Simulation summary

When O interstitial in amorphous InGaZnO₄ (at a site where it rests at charge 0 as a peroxide ion, with O bonded to Ga at 2.05 Å, and O bonded to In at 2.15 Å, In at 2.21 Å, In at 2.65 Å) is calculated with HISS (remark: a learned potential made the glass; not checked against measurements, and a related check on crystals missed; one site in one model), the transition level below conduction band (0/-2) is 1.22 eV and the transition level above valence band (0/-2) is 2.21 eV.